DFT results

DFT (PBEsol) gives NaBi2 in Cmmm a logarithmic mean energy of the phonons that couple of 5.3 meV, a London penetration depth without defects of 51 nm, a coherence length without defects of 190 nm, a spread of the superconducting gap over the Fermi surface of 38 % and a product of λ and the phonons' mean square energy of 35 meV².
Boltzmann transport at a constant relaxation time (r²SCAN's bands fitted to HSE06's, with spin-orbit coupling) predicts that Hf4Te3Se5 in P3m1 (temperature: 300, bands: hse06, doping: 20) has a Seebeck coefficient with 10²⁰ electrons per cm³ at 300 K from the bands alone of -176 μV/K, a conductivity mass with 10²⁰ electrons per cm³ at 300 K of 0.68 mₑ, a complexity factor with 10²⁰ electrons per cm³ at 300 K of 3.9, a peak power factor with electrons at 300 K for 10 fs of 17.9 μW/(cm K²), a peak power factor with electrons at 300 K for 10 fs along the best axis of 26.9 μW/(cm K²) and a ratio of the best axis's peak power factor with electrons at 300 K to the worst axis's at that doping of 18.2.